Calculated properties

DFT (r2SCAN) predicts that an O atom (bonded to 1 In and 2 Zn; to 1 In, 1 Ga and 2 Zn without the defect; 3.46 Å from the defect) at an O vacancy holding one H (charge -1; as H on metal; the missing O was bonded to 1 In, 2 Ga and 1 Zn; nearest metals Zn at 1.6 Å, In at 2.0 Å, Ga at 2.3 Å, In at 3.2 Å and Ga at 3.4 Å) in InGaZnO₄ in a low-density amorphous state at 5.24 g/cm³ (remark: not checked against measurements; a learned potential made the glass; it may ionize in a larger cell; metals trap two of the electrons, and in HSE06 such forms are almost never as stable as charge +1; without the cell's charged background, about 0.2 eV higher per unit of positive charge; with the core hole its sign may differ) has an initial-state O 1s binding energy relative to the average for oxygen in the defect-free film of -1.03 eV and an O 1s BE shift (initial state only, same atom, defective minus pristine) of -0.77 eV.
DFT (r2SCAN) predicts that an O atom (bonded to 1 In and 3 Zn; 2.44 Å from the defect) at interstitial H (charge -1; as H on metal; nearest metals Zn at 1.7 Å, In at 1.8 Å, Zn at 2.7 Å, Zn at 2.8 Å and Zn at 2.8 Å) in amorphous In-Zn-O with In:Zn = 1:1 (remark: not checked against measurements; a learned potential made the glass; usually not the lowest form at this charge; without the cell's charged background, about 0.2 eV higher per unit of positive charge; with the core hole its sign may differ) has an initial-state O 1s binding energy relative to the average for oxygen in the defect-free film of -0.02 eV and an O 1s BE shift (initial state only, same atom, defective minus pristine) of -0.20 eV.
DFT (r2SCAN) predicts that an O atom (bonded to 3 Ga; 2.81 Å from the defect) at an O vacancy (charge 0; the missing O was bonded to 2 In and 1 Ga; nearest metals Ga at 1.5 Å, In at 1.8 Å, In at 2.5 Å, Ga at 3.4 Å and Zn at 3.5 Å) in amorphous 3:1:2 indium-gallium-zinc oxide (remark: not checked against measurements; a learned potential made the glass; with the core hole its sign may differ) has an initial-state O 1s binding energy relative to the average for oxygen in the defect-free film of 0.69 eV and an O 1s BE shift (initial state only, same atom, defective minus pristine) of -0.12 eV.
DFT (r2SCAN) gives an O atom (bonded to 2 In and 1 Ga; 3.05 Å from the defect) at interstitial H (charge -1; as a hydroxyl; nearest metals In at 2.5 Å, In at 2.6 Å, In at 2.6 Å, Ga at 2.9 Å and In at 3.0 Å) in amorphous 1:2:1 indium-gallium-zinc oxide (remark: not checked against measurements; a learned potential made the glass; it may ionize in a larger cell; metals trap two of the electrons, and in HSE06 such forms are almost never as stable as charge +1; includes a lasting rearrangement of the glass; without the cell's charged background, about 0.2 eV higher per unit of positive charge; with the core hole its sign may differ) an initial-state O 1s binding energy relative to the average for oxygen in the defect-free film of -0.31 eV and an O 1s BE shift (initial state only, same atom, defective minus pristine) of -0.02 eV.
DFT (r2SCAN) predicts that an O atom (bonded to 2 In and 1 Ga; to 3 In and 1 Ga without the defect; 2.13 Å from the defect) at an O vacancy (charge 0; the missing O was bonded to 1 In and 2 Ga; nearest metals In at 1.4 Å, Ga at 2.0 Å, Ga at 2.5 Å, Zn at 3.5 Å and Ga at 3.5 Å) in amorphous 2:3:1 indium-gallium-zinc oxide (remark: not checked against measurements; a learned potential made the glass; with the core hole its sign may differ) has an initial-state O 1s binding energy relative to the average for oxygen in the defect-free film of -0.06 eV and an O 1s BE shift (initial state only, same atom, defective minus pristine) of -0.12 eV.
DFT (r2SCAN) gives an O atom (bonded to 1 In and 3 Zn; 1.61 Å from the defect) at interstitial H (charge -1; as a hydroxyl; nearest metals In at 2.2 Å, Zn at 2.4 Å, Zn at 2.5 Å, In at 2.5 Å and In at 2.9 Å) in amorphous In-Ga-Zn oxide (In:Ga:Zn = 5:1:6) (remark: not checked against measurements; a learned potential made the glass; metals trap two of the electrons, and in HSE06 such forms are almost never as stable as charge +1; includes a lasting rearrangement of the glass; without the cell's charged background, about 0.2 eV higher per unit of positive charge; with the core hole its sign may differ) an initial-state O 1s binding energy relative to the average for oxygen in the defect-free film of -0.18 eV and an O 1s BE shift (initial state only, same atom, defective minus pristine) of 0.25 eV.
DFT (r2SCAN) gives an O atom (bonded to 1 Ga and 3 Zn; 3.15 Å from the defect) at interstitial H (charge +1; as a hydroxyl; nearest metals Zn at 2.4 Å, Zn at 2.4 Å, Zn at 2.6 Å, Zn at 2.8 Å and Zn at 2.8 Å) in amorphous Ga-Zn-O with Ga:Zn = 1:5 (remark: not checked against measurements; a learned potential made the glass; includes a lasting rearrangement of the glass; without the cell's charged background, about 0.2 eV higher per unit of positive charge; with the core hole its sign may differ) an initial-state O 1s binding energy relative to the average for oxygen in the defect-free film of 0.66 eV and an O 1s BE shift (initial state only, same atom, defective minus pristine) of 0.40 eV.
DFT (r2SCAN) predicts that an O atom (bonded to 1 Ga and 2 Zn; to 1 Ga and 3 Zn without the defect; 3.37 Å from the defect) at an O vacancy (charge +2; the missing O was bonded to 1 In and 3 Zn; nearest metals Zn at 2.0 Å, Zn at 2.3 Å, In at 2.4 Å, Zn at 2.6 Å and Zn at 3.3 Å) in amorphous In-Ga-Zn oxide (In:Ga:Zn = 1:1:4) (remark: not checked against measurements; a learned potential made the glass; without the cell's charged background, about 0.2 eV higher per unit of positive charge; with the core hole its sign may differ) has an initial-state O 1s binding energy relative to the average for oxygen in the defect-free film of -0.13 eV and an O 1s BE shift (initial state only, same atom, defective minus pristine) of -0.33 eV.
DFT (r2SCAN) gives an O atom (bonded to 1 In and 2 Ga; 2.64 Å from the defect) at interstitial H (charge -1; as a hydroxyl; nearest metals Ga at 2.5 Å, Ga at 2.6 Å, In at 2.7 Å, In at 2.7 Å and In at 2.8 Å) in amorphous 2:1:1 indium-gallium-zinc oxide (remark: not checked against measurements; a learned potential made the glass; metals trap two of the electrons, and in HSE06 such forms are almost never as stable as charge +1; includes a lasting rearrangement of the glass; without the cell's charged background, about 0.2 eV higher per unit of positive charge; with the core hole its sign may differ) an initial-state O 1s binding energy relative to the average for oxygen in the defect-free film of -0.16 eV and an O 1s BE shift (initial state only, same atom, defective minus pristine) of -0.15 eV.
DFT (r2SCAN) predicts that an O atom (bonded to 2 Ga and 2 Zn; 2.99 Å from the defect) at an O vacancy (charge 0; the missing O was bonded to 1 In, 2 Ga and 1 Zn; nearest metals Ga at 1.7 Å, Ga at 1.7 Å, Zn at 1.8 Å, In at 2.7 Å and Ga at 3.2 Å) in amorphous In-Ga-Zn oxide (In:Ga:Zn = 1:3:6) (remark: not checked against measurements; a learned potential made the glass; with the core hole its sign may differ) has an initial-state O 1s binding energy relative to the average for oxygen in the defect-free film of 0.57 eV and an O 1s BE shift (initial state only, same atom, defective minus pristine) of -0.04 eV.
DFT (r2SCAN) gives an O atom (bonded to 3 Ga; 3.43 Å from the defect) at an O vacancy (charge +2; the missing O was bonded to 2 Ga; nearest metals Ga at 2.4 Å, Ga at 2.7 Å, Ga at 3.0 Å, Ga at 3.3 Å and Ga at 3.5 Å) in Ga₂O₃ in the amorphous phase (remark: not checked against measurements; a learned potential made the glass; without the cell's charged background, about 0.2 eV higher per unit of positive charge; with the core hole its sign may differ) an initial-state O 1s binding energy relative to the average for oxygen in the defect-free film of 0.08 eV and an O 1s BE shift (initial state only, same atom, defective minus pristine) of 0.02 eV.
DFT (r2SCAN) gives an O atom (bonded to 3 Ga; 2.64 Å from the defect) at an O vacancy (charge +2; the missing O was bonded to 3 In and 1 Ga; nearest metals Ga at 2.1 Å, In at 2.2 Å, In at 2.6 Å, In at 2.6 Å and Ga at 3.3 Å) in amorphous In-Ga-O with In:Ga = 2:1 (remark: not checked against measurements; a learned potential made the glass; without the cell's charged background, about 0.2 eV higher per unit of positive charge; with the core hole its sign may differ) an initial-state O 1s binding energy relative to the average for oxygen in the defect-free film of 0.13 eV and an O 1s BE shift (initial state only, same atom, defective minus pristine) of 0.42 eV.
DFT (r2SCAN) predicts that an O atom (bonded to 3 Ga; 3.42 Å from the defect) at an O vacancy holding two H (charge +2; as one H on metal and a hydroxyl; the missing O was bonded to 3 Ga; nearest metals Ga at 2.0 Å, Ga at 2.2 Å, Ga at 2.6 Å, Ga at 3.2 Å and Ga at 3.4 Å) in amorphous In-Ga-O with In:Ga = 1:5 (remark: not checked against measurements; a learned potential made the glass; without the cell's charged background, about 0.2 eV higher per unit of positive charge; with the core hole its sign may differ) has an initial-state O 1s binding energy relative to the average for oxygen in the defect-free film of -0.19 eV and an O 1s BE shift (initial state only, same atom, defective minus pristine) of 0.10 eV.
DFT (r2SCAN) predicts that an O atom (bonded to 3 In and 1 Ga; 3.63 Å from the defect) at interstitial H (charge +1; as a hydroxyl; nearest metals In at 2.5 Å, In at 2.6 Å, In at 2.8 Å, In at 2.9 Å and In at 2.9 Å) in amorphous In-Ga-O with In:Ga = 3:1 (remark: not checked against measurements; a learned potential made the glass; without the cell's charged background, about 0.2 eV higher per unit of positive charge; with the core hole its sign may differ) has an initial-state O 1s binding energy relative to the average for oxygen in the defect-free film of -0.39 eV and an O 1s BE shift (initial state only, same atom, defective minus pristine) of 0.02 eV.
DFT (r2SCAN) gives an O atom (bonded to 2 In, 1 Ga and 1 Zn; 2.99 Å from the defect) at an O vacancy (charge 0; the missing O was bonded to 1 In, 1 Ga and 2 Zn; nearest metals Zn at 1.8 Å, Ga at 2.1 Å, In at 2.5 Å, Zn at 2.6 Å and Zn at 2.9 Å) in amorphous In-Ga-Zn oxide (In:Ga:Zn = 1:1:2) (remark: not checked against measurements; a learned potential made the glass; with the core hole its sign may differ) an initial-state O 1s binding energy relative to the average for oxygen in the defect-free film of 0.12 eV and an O 1s BE shift (initial state only, same atom, defective minus pristine) of 0.06 eV.
DFT (r2SCAN) predicts that an O atom (bonded to 1 In, 1 Ga and 2 Zn; 2.67 Å from the defect) at interstitial H (charge -1; as a hydroxyl; nearest metals Ga at 2.4 Å, In at 2.4 Å, In at 2.7 Å, Ga at 2.9 Å and In at 2.9 Å) in amorphous 5:1:3 indium-gallium-zinc oxide (remark: not checked against measurements; a learned potential made the glass; the structure isn't a minimum in HSE06; metals trap two of the electrons, and in HSE06 such forms are almost never as stable as charge +1; includes a lasting rearrangement of the glass; without the cell's charged background, about 0.2 eV higher per unit of positive charge; with the core hole its sign may differ) has an initial-state O 1s binding energy relative to the average for oxygen in the defect-free film of 0.81 eV and an O 1s BE shift (initial state only, same atom, defective minus pristine) of -0.11 eV.
DFT (r2SCAN) gives an O atom (bonded to 1 In and 3 Zn; 2.51 Å from the defect) at an O vacancy holding two H (charge +2; as one H on metal and a hydroxyl; the missing O was bonded to 1 In and 3 Zn; nearest metals Zn at 1.9 Å, Zn at 2.2 Å, In at 2.3 Å, Zn at 2.8 Å and Zn at 3.1 Å) in amorphous In-Zn-O with In:Zn = 1:5 (remark: not checked against measurements; a learned potential made the glass; without the cell's charged background, about 0.2 eV higher per unit of positive charge; with the core hole its sign may differ) an initial-state O 1s binding energy relative to the average for oxygen in the defect-free film of 0.35 eV and an O 1s BE shift (initial state only, same atom, defective minus pristine) of 0.28 eV.
DFT (r2SCAN) gives an O atom (bonded to 1 In, 1 Ga and 1 Zn; to 2 In, 1 Ga and 1 Zn without the defect; 2.31 Å from the defect) at an O vacancy (charge +2; the missing O was bonded to 2 In and 2 Ga; nearest metals Ga at 2.2 Å, In at 2.3 Å, In at 2.5 Å, Ga at 2.8 Å and Zn at 3.3 Å) in amorphous 4:1:1 indium-gallium-zinc oxide (remark: not checked against measurements; a learned potential made the glass; includes a lasting rearrangement of the glass; without the cell's charged background, about 0.2 eV higher per unit of positive charge; with the core hole its sign may differ) an initial-state O 1s binding energy relative to the average for oxygen in the defect-free film of -0.20 eV and an O 1s BE shift (initial state only, same atom, defective minus pristine) of -0.37 eV.
DFT (r2SCAN) gives an O atom (bonded to 3 Ga; 2.45 Å from the defect) at an O vacancy holding two H (charge 0; as two H on metals; the missing O was bonded to 2 Ga and 1 Zn; nearest metals Ga at 1.8 Å, Zn at 1.9 Å, Ga at 2.2 Å, Zn at 3.2 Å and Ga at 3.2 Å) in amorphous Ga-Zn oxide (Ga:Zn = 1:1) (remark: not checked against measurements; a learned potential made the glass; with the core hole its sign may differ) an initial-state O 1s binding energy relative to the average for oxygen in the defect-free film of 0.64 eV and an O 1s BE shift (initial state only, same atom, defective minus pristine) of -0.23 eV.
DFT (r2SCAN) gives an O atom (bonded to 3 In and 1 Ga; 3.86 Å from the defect) at an O vacancy (charge +2; the missing O was bonded to 4 In; nearest metals In at 2.4 Å, In at 2.6 Å, In at 2.6 Å, In at 2.7 Å and Ga at 3.8 Å) in amorphous In-Ga-Zn oxide (In:Ga:Zn = 3:2:1) (remark: not checked against measurements; a learned potential made the glass; without the cell's charged background, about 0.2 eV higher per unit of positive charge; with the core hole its sign may differ) an initial-state O 1s binding energy relative to the average for oxygen in the defect-free film of 0.30 eV and an O 1s BE shift (initial state only, same atom, defective minus pristine) of 0.21 eV.
DFT (r2SCAN) gives an O atom (bonded to 3 In and 1 Zn; 3.10 Å from the defect) at an O vacancy (charge 0; the missing O was bonded to 2 In, 1 Ga and 1 Zn; nearest metals Zn at 1.5 Å, In at 1.9 Å, Ga at 2.5 Å, In at 2.6 Å and Zn at 3.1 Å) in amorphous 2:1:2 indium-gallium-zinc oxide (remark: not checked against measurements; a learned potential made the glass; with the core hole its sign may differ) an initial-state O 1s binding energy relative to the average for oxygen in the defect-free film of 0.09 eV and an O 1s BE shift (initial state only, same atom, defective minus pristine) of -0.07 eV.
DFT (r2SCAN) gives an O atom (bonded to 1 In, 1 Ga and 2 Zn; to 1 In, 1 Ga and 1 Zn without the defect; 1.45 Å from the defect) at interstitial H (charge -1; as a hydroxyl; nearest metals Ga at 2.2 Å, Zn at 2.2 Å, Ga at 2.5 Å, Zn at 2.6 Å and In at 3.1 Å) in amorphous 4:2:3 indium-gallium-zinc oxide (remark: not checked against measurements; a learned potential made the glass; metals trap two of the electrons, and in HSE06 such forms are almost never as stable as charge +1; includes a lasting rearrangement of the glass; without the cell's charged background, about 0.2 eV higher per unit of positive charge; with the core hole its sign may differ) an initial-state O 1s binding energy relative to the average for oxygen in the defect-free film of -0.73 eV and an O 1s BE shift (initial state only, same atom, defective minus pristine) of -0.46 eV.
DFT (r2SCAN) predicts that an O atom (bonded to 1 In, 1 Ga and 2 Zn; 2.58 Å from the defect) at interstitial H (charge -1; as H on metal; nearest metals Zn at 1.6 Å, Zn at 1.9 Å, Zn at 2.8 Å, Zn at 3.0 Å and In at 3.1 Å) in amorphous 2:1:3 indium-gallium-zinc oxide (remark: not checked against measurements; a learned potential made the glass; the structure isn't a minimum in HSE06; usually not the lowest form at this charge; without the cell's charged background, about 0.2 eV higher per unit of positive charge; with the core hole its sign may differ) has an initial-state O 1s binding energy relative to the average for oxygen in the defect-free film of -0.12 eV and an O 1s BE shift (initial state only, same atom, defective minus pristine) of -0.09 eV.
DFT (r2SCAN) gives an O atom (bonded to 4 Zn; 3.89 Å from the defect) at an O vacancy (charge 0; the missing O was bonded to 2 In and 3 Zn; nearest metals Zn at 2.0 Å, In at 2.0 Å, Zn at 2.1 Å, In at 2.2 Å and Zn at 2.5 Å) in amorphous In-Zn oxide (In:Zn = 1:2) (remark: not checked against measurements; a learned potential made the glass; it may ionize in a larger cell; with the core hole its sign may differ) an initial-state O 1s binding energy relative to the average for oxygen in the defect-free film of 0.29 eV and an O 1s BE shift (initial state only, same atom, defective minus pristine) of -0.13 eV.